Calculated properties

With rVV10, we obtain for Ge2Ga2Te5 [P-3m1] (at 3 GPa) a lattice parameter a of 4.136 angstrom, a length of lattice vector c of 16.18 angstrom, a density ρ of 6.394 g/cm^3, an average distance from each atom to its closest neighbor of 2.854 angstrom, a shortest Ge–neighbor distance in the first coordination shell of 2.913 angstrom and a longest Ge bond length in the first coordination shell of 2.977 angstrom.

Calculations on rhombohedral Bi1 Li2 O6 Sb1 [R3, no. 146] (+1.6% (0001) biaxial strain) with PBEsol yield a strain energy per atom of 4.675 meV atom⁻¹ and a mean in-plane stress σ∥ (positive = tensile) of 4.218 GPa.

Calculations on IrCu [R-3m] (started as C2/m) with RPBE (remark: doubtful) yield an electronic DOS in a window of about ±0.2 eV centered on the Fermi energy of 1.186 states/eV per atom and a ΔE relative to the CuPt-type structure of -9.24 meV atom⁻¹.

With SevenNet-l3i5 (machine-learned potential), we obtain for antifluorite Be2Si (+0.5% (001) biaxial strain) a strain energy per atom of 0.108 meV atom⁻¹ and a mean in-plane stress σ∥ (positive = tensile) of 0.289 GPa.

With PBEsol+U, we obtain for monoclinic Nb2 O10 Ta1 V1 [Pm, no. 6] a calculated lowest direct band-gap energy E_dir of 1.927 eV.

Calculations on orthorhombic Co1 Cs2 S2 [Ibam, no. 72] with PBE yield an electronic DOS in a window of about ±0.2 eV centered on the Fermi energy of 0.379 states/eV per atom, a spin polarization ratio near the Fermi energy of -100 % and a max. atomic spin moment ms of 2.324 μB.

With PET-OMat-S (machine-learned potential), we obtain for In2BAlAs4 [P3m1] an elastic stiffness constant C44 of 26.95 GPa.

With LDA (VWN), we obtain for NiAs-type CrTe ([1-100], [0001] shear strain component = +5.4%) a magnetic moment per atom of 1.86 Bohr magnetons per atom. In the lab, unstrained CrTe (P63/mmc) shows a saturation moment per atom of 1.25 μB.